{"formula": "Br2ClOTa", "sg": "C2/m", "case": "evaluated at temperature T = 300 K", "xc": "r2SCAN+rVV10", "phonon frequency below which 50% of the heat is carried [cm-1]": 84, "phonon frequency below which 90% of the heat is carried [cm-1]": 634}
{"formula": "Ca2O5Te", "sg": "C2/c", "case": "evaluated at temperature T = 300 K", "xc": "r2SCAN meta-GGA", "phonon frequency below which 50% of the heat is carried [cm-1]": 68, "phonon frequency below which 90% of the heat is carried [cm-1]": 242}
{"formula": "Mg3MnO4", "sg": "Pmmm", "case": "evaluated at temperature T = 300 K", "xc": "r2SCAN+U", "phonon frequency below which 50% of the heat is carried [cm-1]": 95, "phonon frequency below which 90% of the heat is carried [cm-1]": 314}
{"formula": "Cu3SSe2TaTe", "sg": "Cm", "case": "evaluated at temperature T = 300 K", "xc": "r2SCAN meta-GGA", "phonon frequency below which 50% of the heat is carried [cm-1]": 32, "phonon frequency below which 90% of the heat is carried [cm-1]": 61}
{"formula": "β-B6O", "case": "evaluated at temperature T = 600 K", "xc": "r2SCAN meta-GGA", "phonon frequency below which 50% of the heat is carried [cm-1]": 183, "phonon frequency below which 90% of the heat is carried [cm-1]": 426}
{"formula": "AsCuNa2", "sg": "Cmcm", "case": "evaluated at temperature T = 300 K", "xc": "r2SCAN meta-GGA", "phonon frequency below which 50% of the heat is carried [cm-1]": 52, "phonon frequency below which 90% of the heat is carried [cm-1]": 136}
{"formula": "Cr4Cu2MgS8", "sg": "R-3m", "case": "evaluated at temperature T = 600 K", "xc": "r2SCAN meta-GGA", "phonon frequency below which 50% of the heat is carried [cm-1]": 54, "phonon frequency below which 90% of the heat is carried [cm-1]": 200}
{"formula": "CuIn5S8", "sg": "C2", "case": "evaluated at temperature T = 600 K", "xc": "r2SCAN meta-GGA", "phonon frequency below which 50% of the heat is carried [cm-1]": 32, "phonon frequency below which 90% of the heat is carried [cm-1]": 61}